DFT results

rock-salt VC (Fm-3m, No. 225)
functional: r²SCAN
elastic tensor component C44: 212.8 GPa
ν_VRH: 0.213
longitudinal acoustic velocity (polycrystalline average): 10.38 km s⁻¹
transverse wave speed cT in a polycrystalline solid: 6.271 km s⁻¹
θD^el: 995.1 K
expt.: Poisson's ratio 0.22 (cubic)